* Fe3Sn [Fm-3m], Zn on the Fe site (next to 4 Fe and 4 Sn), 8.33% Zn-doped: PBEsol+DMFT largest lasting moment of a d shell in the paramagnet 2.397 μB, largest instantaneous moment of a d shell 2.631 μB